Simulation summary

When a (100)-oriented surface of Fe<sub>2</sub>ZrSi<sub>2</sub> (iron zirconium silicide) (space group I4/mmm, #139) (t<sub>film</sub> = 5.7 Å) is calculated with PBEsol (remark: doubtful), the work function φ is 4.71 eV.
When a (11-20)-oriented surface of Ba<sub>2</sub>N (dibarium nitride) (space group R-3m, #166) (t<sub>film</sub> = 7.9 Å) is calculated with r2SCAN, the work function φ is 1.85 eV.
When a (100)-oriented surface of LaScSb (lanthanum scandium antimonide) (space group I4/mmm, #139) (t<sub>film</sub> = 6.7 Å) is calculated with PBEsol, the work function φ is 3.15 eV.
We ran PBEsol on a (001)-oriented surface of Hf<sub>2</sub>ZrCN<sub>2</sub> (space group I4/mmm, #139) (t<sub>film</sub> = 6.9 Å) and found that its work function φ is 2.45 eV.
When a (100)-oriented surface of KNiFeAs<sub>2</sub> (potassium nickel iron arsenide) (space group I-4m2, #119) (t<sub>film</sub> = 7.6 Å) is calculated with PBE (remark: doubtful), the work function φ is 3.83 eV.
We ran PBEsol on a (11-20)-oriented surface of delta1-molybdenum mononitride (t<sub>film</sub> = 5.7 Å) and found that its work function φ is 4.43 eV. In the lab, MoN (phase not stated) shows a work function of 5.33 eV (capacitor top electrode material).
We ran RPBE on the (100) surface of WSnO4 (space group Cmmm) (13.6 Å film) and found that its work function φ is 5.84 eV.
When a (010)-oriented surface of WMoGe<sub>2</sub>Si<sub>2</sub> (space group Amm2, #38) (t<sub>film</sub> = 9.3 Å) is calculated with revPBE, the work function φ is 4.20 eV.
When the (001) surface of GaTa4Se8 (space group F-43m) (15.5 Å film) is calculated with PBEsol, the work function φ is 4.63 eV.
When a (11-20)-oriented surface of Ga<sub>2</sub>CO (space group P3m1, #156) (t<sub>film</sub> = 5.0 Å) is calculated with PBE+D3(BJ) (remark: doubtful), the work function φ is 4.85 eV.
We ran PBE on the (100) surface of MoGe2 (space group Pnma) (9.5 Å film) and found that its work function φ is 4.78 eV.
We ran r2SCAN on a (111)-oriented surface of pyrite-type platinum diantimonide (space group Pa-3, #205) (t<sub>film</sub> = 7.5 Å) (remark: doubtful: the cell's symmetry or starting geometry may have kept it from a lower structure) and found that its work function φ is 4.65 eV.
When the (10-10) surface of TaN (space group P-62m) (7.5 Å film) is calculated with PBEsol, the work function φ is 4.40 eV. As measured, TaN (phase not stated) has a work function of 4.3 eV (film, approximate, gate metal).
When a (010)-oriented surface of Cd-In compound CdIn (space group Cmmm, #65) (t<sub>film</sub> = 18.9 Å) is calculated with PBE, the work function φ is 4.01 eV.
We ran r2SCAN+D3(BJ) on a (0001)-oriented surface of Te (tellurium) (space group P3<sub>1</sub>21, #152) (t<sub>film</sub> = 10.0 Å) and found that its work function φ is 4.64 eV. Measurements on Te (P3121) find a work function of 4.8 eV (photoelectric).
We ran LDA on a (001)-oriented surface of MnP-type nickel germanide (t<sub>film</sub> = 11.5 Å) and found that its work function φ is 4.49 eV.